Computed values

Cu<sub>3</sub>FeSi<sub>4</sub> (R3, no. 146) | PBE | a-axis lattice constant 6.754 angstrom | cell length c 7.579 angstrom | theoretical density 5.970 g cm⁻³ | mean distance to the closest neighbouring atom 2.419 angstrom | shortest Fe nearest-neighbour distance 2.381 angstrom | first-shell Fe bond distance (max.) 2.855 angstrom
gamma-TiAl (P4/mmm, no. 123), at p = 9 GPa | PBEsol | a-axis lattice constant 2.736 angstrom | cell length c 3.943 angstrom | theoretical density 4.210 g cm⁻³ | mean distance to the closest neighbouring atom 2.736 angstrom | shortest Ti nearest-neighbour distance 2.736 angstrom | first-shell Ti bond distance (max.) 2.762 angstrom; vs observed: TiAl (tetragonal P4/mmm): a = 2.831, c = 4.067 Å (phase in multiphase Ta-doped Ti-Al alloy, XRD Rietveld refinement); TiAl (γ, L1_0, P4/mmm) at ambient pressure: density = 3.837 g/cm³
VS<sub>2</sub> (Pa-3, no. 205) | PBEsol | a-axis lattice constant 5.760 angstrom | theoretical density 4.000 g cm⁻³ | mean distance to the closest neighbouring atom 2.376 angstrom | shortest S nearest-neighbour distance 2.376 angstrom | first-shell S bond distance (max.) 2.641 angstrom
ZrTiNb<sub>4</sub>N<sub>6</sub> (C2, no. 5) | r2SCAN | a-axis lattice constant 5.492 angstrom | b-axis length 9.207 angstrom | cell length c 5.381 angstrom | theoretical density 7.630 g cm⁻³ | mean distance to the closest neighbouring atom 2.158 angstrom | conventional unit cell angle β 107.9 degrees
MoNiP<sub>2</sub> (P-3m1, no. 164), -1.6% (0001) biaxial strain | PBEsol | a-axis lattice constant 3.257 angstrom | cell length c 5.611 angstrom | theoretical density 6.979 g cm⁻³ | mean distance to the closest neighbouring atom 2.298 angstrom | shortest Ni nearest-neighbour distance 2.247 angstrom | first-shell Ni bond distance (max.) 2.247 angstrom
V<sub>7</sub>Co<sub>6</sub>B<sub>2</sub>C<sub>6</sub> (P6/m, no. 175) | PBE | a-axis lattice constant 9.125 angstrom | cell length c 2.831 angstrom
TiNbO<sub>4</sub> (Cmmm, no. 65) | PBEsol | a-axis lattice constant 6.621 angstrom | b-axis length 6.755 angstrom | cell length c 2.956 angstrom | theoretical density 5.144 g cm⁻³ | mean distance to the closest neighbouring atom 1.982 angstrom | shortest Ti nearest-neighbour distance 1.970 angstrom
MoWS<sub>4</sub> (P-6m2, no. 187), +1.6% (0001) biaxial strain | rev-vdW-DF2 | a-axis lattice constant 3.219 angstrom | cell length c 12.28 angstrom | theoretical density 6.147 g cm⁻³ | mean distance to the closest neighbouring atom 2.424 angstrom | shortest W nearest-neighbour distance 2.427 angstrom | first-shell W bond distance (max.) 2.427 angstrom
CuGaW<sub>2</sub>O<sub>8</sub> (P2, no. 3), -1.5% (001) biaxial strain | PBE | a-axis lattice constant 4.598 angstrom | b-axis length 5.642 angstrom | cell length c 5.053 angstrom | theoretical density 7.966 g cm⁻³ | mean distance to the closest neighbouring atom 1.899 angstrom | shortest O nearest-neighbour distance 1.824 angstrom
Ge2SbAsTe5 (P3m1), +1.5% biaxial strain in the (0001) plane | rev-vdW-DF2 | a-axis lattice constant 4.276 angstrom | cell length c 16.63 angstrom | theoretical density 6.180 g cm⁻³ | mean distance to the closest neighbouring atom 2.975 angstrom | shortest As nearest-neighbour distance 2.886 angstrom | first-shell As bond distance (max.) 3.066 angstrom
Ga<sub>3</sub>AlP<sub>3</sub>As (Amm2, no. 38), uniaxially strained by +2.4% along [100] | PBE | a-axis lattice constant 4.030 angstrom | b-axis length 7.867 angstrom | cell length c 11.01 angstrom | theoretical density 3.845 g cm⁻³ | mean distance to the closest neighbouring atom 2.396 angstrom | shortest P nearest-neighbour distance 2.375 angstrom
TiPdSi<sub>2</sub> (Pmc2<sub>1</sub>, no. 26), uniaxially strained by -1.2% along [001] | PBEsol | a-axis lattice constant 3.749 angstrom | b-axis length 4.769 angstrom | cell length c 6.445 angstrom | theoretical density 6.064 g cm⁻³ | mean distance to the closest neighbouring atom 2.442 angstrom | shortest Ti nearest-neighbour distance 2.447 angstrom
LiInSeTe (I2<sub>1</sub>2<sub>1</sub>2<sub>1</sub>, no. 24), -0.75% (001) biaxial strain | PBE | a-axis lattice constant 6.141 angstrom | b-axis length 6.330 angstrom | cell length c 12.41 angstrom | theoretical density 4.521 g cm⁻³ | mean distance to the closest neighbouring atom 2.645 angstrom | shortest Li nearest-neighbour distance 2.580 angstrom
In<sub>3</sub>GaSe<sub>2</sub>S<sub>2</sub> (R3m, no. 160) | PBE+D3(BJ) | a-axis lattice constant 3.881 angstrom | cell length c 48.55 angstrom | theoretical density 5.005 g cm⁻³ | mean distance to the closest neighbouring atom 2.556 angstrom | shortest Ga nearest-neighbour distance 2.438 angstrom | first-shell Ga bond distance (max.) 2.626 angstrom
MgCoMo<sub>2</sub>O<sub>8</sub> (C2/m, no. 12) | PBE+U | a-axis lattice constant 10.35 angstrom | b-axis length 9.413 angstrom | cell length c 7.106 angstrom | conventional unit cell angle β 107.3 degrees
Zr<sub>3</sub>Si<sub>3</sub>N<sub>8</sub> (R3, no. 146) | PBEsol | a-axis lattice constant 9.186 angstrom | cell length c 6.701 angstrom | theoretical density 4.781 g cm⁻³ | mean distance to the closest neighbouring atom 1.810 angstrom | shortest Zr nearest-neighbour distance 1.981 angstrom | first-shell Zr bond distance (max.) 2.224 angstrom
SnZnS<sub>2</sub> (R3m, no. 160) | rev-vdW-DF2 | a-axis lattice constant 3.833 angstrom | cell length c 23.25 angstrom | theoretical density 4.180 g cm⁻³ | mean distance to the closest neighbouring atom 2.439 angstrom | shortest S nearest-neighbour distance 2.261 angstrom | first-shell S bond distance (max.) 2.617 angstrom
AgNiW2O8 (C2/c) | PBE+U | a-axis lattice constant 9.634 angstrom | b-axis length 11.83 angstrom | cell length c 5.097 angstrom | conventional unit cell angle β 92.70 degrees
YV8Fe4 (Fmmm) | PBE | a-axis lattice constant 4.881 angstrom | b-axis length 12.10 angstrom | cell length c 12.15 angstrom
KNaI<sub>2</sub> (R-3m, no. 166), -1.5% (0001) biaxial strain | PBEsol | a-axis lattice constant 4.643 angstrom | cell length c 23.75 angstrom | theoretical density 3.549 g cm⁻³ | mean distance to the closest neighbouring atom 3.279 angstrom | shortest Na nearest-neighbour distance 3.222 angstrom | first-shell Na bond distance (max.) 3.222 angstrom
Fe<sub>3</sub>Co<sub>2</sub> (C2/m, no. 12), +1% (010) biaxial strain | PBE | a-axis lattice constant 9.074 angstrom | b-axis length 2.802 angstrom | cell length c 6.409 angstrom | theoretical density 8.180 g cm⁻³ | mean distance to the closest neighbouring atom 2.458 angstrom | shortest Co nearest-neighbour distance 2.457 angstrom
Sc2GaN3 (Immm), +3.6% uniaxial strain along [100] | PBEsol | a-axis lattice constant 3.223 angstrom | b-axis length 4.407 angstrom | cell length c 9.209 angstrom | theoretical density 5.120 g cm⁻³ | mean distance to the closest neighbouring atom 2.204 angstrom | shortest Ga nearest-neighbour distance 2.204 angstrom
KLaTi2O6 (Amm2) | PBEsol | a-axis lattice constant 7.801 angstrom | b-axis length 5.495 angstrom | cell length c 5.496 angstrom | theoretical density 5.212 g cm⁻³ | mean distance to the closest neighbouring atom 2.079 angstrom | shortest O nearest-neighbour distance 1.900 angstrom
CoAuCu (P3m1), at 7.5 GPa | PBE | a-axis lattice constant 2.702 angstrom | cell length c 12.71 angstrom | theoretical density 13.20 g cm⁻³ | mean distance to the closest neighbouring atom 2.552 angstrom | shortest Cu nearest-neighbour distance 2.476 angstrom | first-shell Cu bond distance (max.) 2.716 angstrom
Sr<sub>2</sub>TiVO<sub>6</sub> (P4/mmm, no. 123) | r2SCAN | a-axis lattice constant 3.870 angstrom | cell length c 7.800 angstrom | theoretical density 5.260 g cm⁻³ | mean distance to the closest neighbouring atom 2.094 angstrom
KBiHf2O6 (P4/mmm) | r2SCAN | a-axis lattice constant 4.085 angstrom | cell length c 8.183 angstrom | theoretical density 8.526 g cm⁻³ | mean distance to the closest neighbouring atom 2.201 angstrom
Ho<sub>2</sub>Gd<sub>3</sub>Ga<sub>3</sub> (P6<sub>3</sub>/mcm, no. 193) | PBE+U | a-axis lattice constant 8.748 angstrom | cell length c 6.425 angstrom
BaSrZr<sub>2</sub>O<sub>6</sub> (P4/mmm, no. 123), at p = 12 GPa | LDA | a-axis lattice constant 4.049 angstrom | cell length c 8.097 angstrom | theoretical density 6.295 g cm⁻³ | mean distance to the closest neighbouring atom 2.183 angstrom
CdSnSe<sub>2</sub> (P-6m2, no. 187), at p = 3 GPa | r2SCAN+rVV10 | a-axis lattice constant 4.021 angstrom | cell length c 17.12 angstrom | theoretical density 5.392 g cm⁻³ | mean distance to the closest neighbouring atom 2.629 angstrom | shortest Se nearest-neighbour distance 2.518 angstrom | first-shell Se bond distance (max.) 2.752 angstrom
In2GaNAs2 (Imm2), +2.4% biaxial strain in the (010) plane | PBE | a-axis lattice constant 4.015 angstrom | b-axis length 12.07 angstrom | cell length c 5.744 angstrom | theoretical density 5.528 g cm⁻³ | mean distance to the closest neighbouring atom 2.311 angstrom | shortest In nearest-neighbour distance 2.207 angstrom
GaIn<sub>3</sub>Sb<sub>4</sub> (Amm2, no. 38), uniaxially strained by +1.2% along [010] | PBEsol | a-axis lattice constant 4.539 angstrom | b-axis length 9.199 angstrom | cell length c 12.76 angstrom | theoretical density 5.618 g cm⁻³ | mean distance to the closest neighbouring atom 2.747 angstrom | shortest Sb nearest-neighbour distance 2.693 angstrom
In<sub>2</sub>PAs (P3m1, no. 156), P3m1 ordering, 50% unlike pairs | PBEsol | a-axis lattice constant 4.222 angstrom | cell length c 13.87 angstrom | theoretical density 5.204 g cm⁻³ | mean distance to the closest neighbouring atom 2.572 angstrom